Computed values

Formula & Symmetry & Case & Functional & Remark & Formation energy from the elements [eV/atom] & experimental value \\
\hline
TiNiO3 & R-3 & 62% unlike-species pairs, R-3 ordering & r²SCAN & not the ground state & -2.44 & TiNiO3 (trigonal): formation enthalpy = -1202.1 kJ/mol (298 K) \\
FeAlSi2 & Cmcm & - & optB86b-vdW & doubtful: it includes the strain energy of another functional's geometry & -0.33 & - \\
AsSb2Te4 & R-3m & - & r²SCAN+SOC & doubtful: it includes the strain energy of another functional's geometry & 0.01 & - \\
Mn5Ta4Ti & P4/mmm & - & r²SCAN & - & -0.14 & - \\